Compound & Symmetry & System & Functional & Volume per atom [Å³/atom] \\
\hline
Pb₂VO₄ & I4/mmm & - & PET-OMat-S (machine-learned potential) & 14.4 \\
LaPtGe₃ & I4mm & - & r2SCAN-L & 20.6 \\
SrGe₃Si & I4mm & - & HISS & 21.2 \\
Cd₂HfO₄ & C2/m & - & DFT-HSE06 & 14.1 \\
Ti₂IrCu₅ & C222 & - & DFT-r2SCAN & 13.0 \\
TaAu2 & P63/mmc & - & DFT-PBEsol & 17.2 \\
Ba2La2NaAgS6 & Amm2 & - & DFT-PBEsol & 25.7 \\
famatinite-type In3GaAs4 & I-42m & - & DFT-r2SCAN & 27.0 \\
Sr2ZrTiO6 & Pm & - & DFT-PBEsol & 17.2 \\
RuCuZnSn & F4̄3m & - & DFT-r2SCAN & 14.8 \\
BaIrNiCu & R3m & ε_biax = -0.8% in the (0001) plane & HISS & 20.4 \\
B2AsSb & R3m & - & DFT-r2SCAN & 16.0 \\